Simulation summary

We ran binary-encounter-Bethe (BEB) theory on G0W0 levels//ωB97X-D3(BJ) on gaseous Si5H12 (name: neopentasilane) (remark: not checked against measurements) and found that its total electron ionization cross section at 12 eV is 1.13 Å², its total electron ionization cross section at 15 eV is 4.71 Å², its total electron ionization cross section at 20 eV is 10.9 Å², its total electron ionization cross section at 30 eV is 18.6 Å², its total electron ionization cross section at 50 eV is 22.8 Å² and its total electron ionization cross section at 70 eV is 22.5 Å².

We ran binary-encounter-Bethe (BEB) theory on G0W0 levels//ωB97X-D3(BJ) on gaseous AsH2(CF3) (name: (trifluoromethyl)arsine) (remark: not checked against measurements) and found that its total electron ionization cross section at 12 eV is 0.129 Å², its total electron ionization cross section at 15 eV is 0.719 Å², its total electron ionization cross section at 20 eV is 2.28 Å², its total electron ionization cross section at 30 eV is 5.21 Å², its total electron ionization cross section at 50 eV is 8.00 Å² and its total electron ionization cross section at 70 eV is 8.94 Å².